{"compound": "CoCuAl2 (100)", "space_group": "Pmn21, orthorhombic", "system": "thickness t = 6.2 Å", "method": "DFT-PBE", "WF [eV]": 4.66}
{"compound": "KNaLi2Te2", "space_group": "Pmma", "system": "(110) surface, 9.3 Å film", "method": "DFT-PBEsol", "mean nearest-neighbour (NN) spacing [Å]": 2.857, "vertical distance between the film's topmost and bottommost nuclei [Å]": 7.501, "minimum interatomic distance [Å]": 2.637}
{"compound": "SnGeC2", "system": "sheet", "method": "PBE+D3(BJ)", "ionization potential (IP) [eV]": 4.64}
{"compound": "TiPdSi2", "space_group": "Pmc21, orthorhombic", "method": "PET-OMAD-S (machine-learned potential)", "volume [A^3/atom]": 14.5}
{"compound": "TaVNb2Se10", "space_group": "Pm, monoclinic", "method": "DFT-PBE", "remark": "doubtful: it includes the strain energy of another functional's geometry", "E_form [eV atom⁻¹]": -0.36}
{"compound": "tantalum disulphide", "space_group": "R-3m, rhombohedral", "system": "isolated sheet, 5 monolayers", "method": "PBE+D3(BJ)", "mean nearest-neighbour (NN) spacing [Å]": 2.466, "thickness t measured between outermost atomic centres [Å]": 26.49, "average layer-to-layer distance [Å]": 5.850}
{"compound": "PbSnTe2 (11-20)", "space_group": "R-3m, rhombohedral", "system": "thickness t = 9.2 Å", "method": "BLYP", "ionization potential (IP) [eV]": 4.39}
{"compound": "YCI", "space_group": "C2/m, monoclinic", "system": "isolated sheet, 2 monolayers", "method": "RPBE", "DOS near E_F (about ±0.2 eV) [states/eV per atom]": 0.288}
{"compound": "IrPd", "space_group": "P4/mmm, tetragonal", "method": "DFT-PBE", "c-axis resistivity scaling figure of merit (ρ_0λ) [10⁻¹⁶ Ω m²]": 4.749}
{"compound": "Cu2GaAlO4", "space_group": "P-3m1, trigonal", "system": "substitutional Si impurity at the Ga site (Si_Ga), 1 out of 4", "method": "revPBE", "remark": "doubtful: it includes the strain energy of another functional's geometry", "substitution energy [eV]": -0.45}
{"compound": "fcc nickel (311)", "system": "thickness t = 11.4 Å", "method": "DFT (LDA)", "WF [eV]": 5.13, "measured": "Ni (Fm-3m): work function = 5.01 eV (outgassed surface, photoelectric threshold)"}
{"compound": "TiSnTaS6", "space_group": "R3, rhombohedral", "system": "isolated sheet, 2 monolayers", "method": "r2SCAN+D3(BJ)", "cleavage energy E_cl [J/m^2]": 0.37}
{"compound": "Ba2SrTiMoO8", "space_group": "R3m, rhombohedral", "method": "DFT-PBE", "CBM effective mass [m_e]": 3.40}
{"compound": "Hg2SSe", "space_group": "P3m1", "system": "(11-20) surface, 6.4 Å film", "method": "DFT-PBE", "ionization potential (IP) [eV]": 5.62}
{"compound": "C1b MnPtSb", "system": "substitutional Sn impurity at the Sb site (Sn_Sb), 1 out of 8", "method": "DFT-PBE", "a [Å]": 6.220, "mean dopant–neighbour distance over the 4 closest atoms [Å]": 2.712, "per-atom volume change ΔV/V_0 [%]": -0.347}
{"compound": "cristobalite-type boron arsenate", "system": "neutral As monovacancy (V_As), 30-atom supercell", "method": "DFT-PBEsol", "calculated largest eigenvalue gap in the neighborhood of the Fermi level [eV]": 2.314, "calculated ε(lowest unoccupied) − ε(highest occupied) [eV]": 0.000}